With r2SCAN-D4//ωB97X-D3(BJ), we obtain for the gas-phase ion-pair formation e⁻ + Si(vinyl)F3 → Si(vinyl)F2⁺ + F⁻ + e⁻ (remark: not checked against measurements) a thermochemical threshold energy at 0 K of 11.11 eV.

Calculations on the gas-phase dissociative electron attachment e⁻ + Nb(vinyl)Cl4 → NbCl4 + C2H3⁻ with ωB97M-V//ωB97X-D3(BJ) (remark: not checked against measurements) yield a thermochemical threshold energy at 0 K of 1.20 eV.

Calculations on the gas-phase ion-pair formation e⁻ + Ru(chd)(CO)2 → Ru(chd)(CO)⁻ + CO⁺ + e⁻ (chd: 1,3-cyclohexadiene) with B2GP-PLYP-D3(BJ)//ωB97X-D3(BJ) (remark: not checked against measurements) yield a thermochemical threshold energy at 0 K of 15.25 eV.

With r2SCAN-D4//ωB97X-D3(BJ), we obtain for the gas-phase dissociative ionization e⁻ + InMe3(C2H4) → InMe2(C2H4) + CH3⁺ + 2 e⁻ (remark: not checked against measurements) a thermochemical threshold energy at 0 K of 12.48 eV.

With ωB97M-V//ωB97X-D3(BJ), we obtain for the gas-phase dissociative electron attachment e⁻ + GeH3(NHMe) → GeH2(NHMe) + H⁻ (remark: not checked against measurements) a thermochemical threshold energy at 0 K of 2.61 eV.

With CCSD(T)//ωB97X-D3(BJ), we obtain for the gas-phase dissociative electron attachment e⁻ + BHMe2 → BMe2⁻ + H (remark: not checked against measurements) a thermochemical threshold energy at 0 K of 4.26 eV.

With PBE0-D3(BJ)//ωB97X-D3(BJ), we obtain for the gas-phase dissociative electron attachment e⁻ + P(NMe2)2 → P(NMe2)⁻ + NMe2 (remark: not checked against measurements) a thermochemical threshold energy at 0 K of 2.09 eV.

With B2GP-PLYP-D3(BJ)//ωB97X-D3(BJ), we obtain for the gas-phase dissociative ionization e⁻ + HfCl3(NHMe) → HfCl3 + NHMe⁺ (rearranged) + 2 e⁻ (remark: not checked against measurements) a thermochemical threshold energy at 0 K of 10.44 eV.

With PBE0-D3(BJ)//ωB97X-D3(BJ), we obtain for the gas-phase dissociative ionization e⁻ + CoCl(tmeda) → CoCl + tmeda⁺ + 2 e⁻ (tmeda: tetramethylethylenediamine) (remark: not checked against measurements; the double hybrid and the other functionals disagree) a thermochemical threshold energy at 0 K of 8.94 eV.

Calculations on the gas-phase dissociative ionization e⁻ + ZnH(NHtBu) → Zn(NHtBu) + H⁺ + 2 e⁻ with ωB97M-V//ωB97X-D3(BJ) (remark: not checked against measurements) yield a thermochemical threshold energy at 0 K of 16.98 eV.

Calculations on the gas-phase ion-pair formation e⁻ + AlCl(OtBu) → AlCl⁻ + OtBu⁺ (rearranged) + e⁻ with PBE0-D3(BJ)//ωB97X-D3(BJ) (remark: not checked against measurements) yield a thermochemical threshold energy at 0 K of 8.52 eV.

Calculations on the gas-phase dissociative ionization e⁻ + SiF2(NH2)2 → SiF2(NH2)⁺ + NH2 + 2 e⁻ with PBE0-D3(BJ)//ωB97X-D3(BJ) (remark: not checked against measurements) yield a thermochemical threshold energy at 0 K of 12.49 eV.

With B2GP-PLYP-D3(BJ)//ωB97X-D3(BJ), we obtain for the gas-phase dissociative electron attachment e⁻ + Fe(OH) → Fe⁻ + OH (remark: not checked against measurements; a ground state's spin is unsure) a thermochemical threshold energy at 0 K of 3.27 eV.

With r2SCAN-D4//ωB97X-D3(BJ), we obtain for the reaction CH2ClCH2Cl(g) + e⁻ → CH2Cl⁺(g) + CH2Cl(g) + 2e⁻ (parent molecule: 1,2-dichloroethane) a thermochemical threshold energy at 0 K of 12.23 eV.

Calculations on the gas-phase dissociative electron attachment e⁻ + HfCp(OH) → Hf(OH) + Cp⁻ with CCSD(T)//ωB97X-D3(BJ) (remark: not checked against measurements) yield a thermochemical threshold energy at 0 K of 2.46 eV.

Calculations on the gas-phase dissociative ionization e⁻ + MoCpCl → MoCp⁺ + Cl + 2 e⁻ with PBE0-D3(BJ)//ωB97X-D3(BJ) (remark: not checked against measurements) yield a thermochemical threshold energy at 0 K of 11.07 eV.

Calculations on the gas-phase DEA reaction SiFClI2 + e⁻ → SiFClI + I⁻ with ωB97M-V//ωB97X-D3(BJ) (remark: not checked against measurements) yield a thermochemical threshold energy at 0 K of 0.14 eV.

Calculations on the gas-phase ion-pair formation e⁻ + BuPO3H2 → CH3CH2CH2CH2P(O)OH⁺ + OH⁻ + e⁻ (parent molecule: butylphosphonic acid) with B2GP-PLYP-D3(BJ)//ωB97X-D3(BJ) (remark: not checked against measurements) yield a thermochemical threshold energy at 0 K of 10.39 eV.

With B2GP-PLYP-D3(BJ)//ωB97X-D3(BJ), we obtain for the gas-phase dissociative electron attachment e⁻ + CuH2 → CuH + H⁻ (remark: not checked against measurements) a thermochemical threshold energy at 0 K of 0.08 eV.

With r2SCAN-D4//ωB97X-D3(BJ), we obtain for e + TiF3Cl → Cl + TiF3+ + 2e (dissociative ionization, gas phase) (remark: not checked against measurements) a thermochemical threshold energy at 0 K of 13.43 eV.

Calculations on the gas-phase ion-pair formation e⁻ + CoCp(NH3) → Co(NH3)⁺ + Cp⁻ + e⁻ with ωB97M-V//ωB97X-D3(BJ) (remark: not checked against measurements; an electronic state is unsure) yield a thermochemical threshold energy at 0 K of 7.53 eV.

With ωB97M-V//ωB97X-D3(BJ), we obtain for the gas-phase dissociative electron attachment e⁻ + CF3OCF=CF2 → CF3O + C2F3⁻ (parent molecule: perfluoro(methyl vinyl ether)) (remark: not checked against measurements) a thermochemical threshold energy at 0 K of 2.39 eV.

Calculations on the gas-phase dissociative electron attachment e⁻ + SeH(tBu) → Se(tBu)⁻ + H with CCSD(T)//ωB97X-D3(BJ) (remark: not checked against measurements) yield a thermochemical threshold energy at 0 K of 1.30 eV.

With PBE0-D3(BJ)//ωB97X-D3(BJ), we obtain for dissociative electron ionisation of an isolated Mn(O2CH)2 molecule into Mn(O2CH)⁺, neutral O2CH and 2 outgoing electrons (remark: not checked against measurements) a thermochemical threshold energy at 0 K of 12.04 eV.